DFT results

Q: What does r²SCAN give for an In atom (bonded to 6 O; 2.72 Å from the defect) at an O vacancy holding two H (charge +2; as one H on metal and a hydroxyl; the missing O was bonded to 2 In and 1 Ga; nearest metals Ga at 1.8 Å, In at 2.3 Å, In at 2.4 Å, Ga at 3.2 Å and In at 3.4 Å) in amorphous InGaZnO4 of low density (5.24 g/cm³) (remark: not checked against measurements; a learned potential made the glass; without the cell's charged background, about 0.2 eV higher per unit of positive charge; with the core hole its sign may differ)?
A: The In 1s binding energy shift without final-state effects, relative to the In average in the defect-free film is 0.25 eV and the defect-induced initial-state shift in the In 1s binding energy of the same atom is 0.22 eV.